CrTeSe in C2/m by r²SCAN+rVV10 -> modulus of the Cr atomic spin moment with SO coupling 2.77 μB, modulus of the Te atomic spin moment with SO coupling 0.21 μB, modulus of the Se atomic spin moment with SO coupling 0.17 μB, net spin magnetic moment including spin–orbit interaction 2.47 μB per formula unit
Tb2S3 in Pnma, Zr on Tb's site, site 4c at 0.01 0.25 0.19, in the growth that favours it most by r²SCAN with HSE06 band edges -> formation energy at the VBM for charge state +1 -1.27 eV, formation energy at the VBM for charge state 0 0.04 eV